Task: estimate the DFT-r2SCAN result for Si occupying an Al site at the coincidence-site-lattice Σ3 (112)[11̄0] symmetric tilt boundary in L1_2 Al₃Sc (replacing the most tightly squeezed aluminum atom, one solute atom for every 1.64 nm²) (remark: not checked against measurements).
Answer: E_seg vs. substitutional solute in bulk Al₃Sc (E_seg < 0: segregation favored) -0.24 eV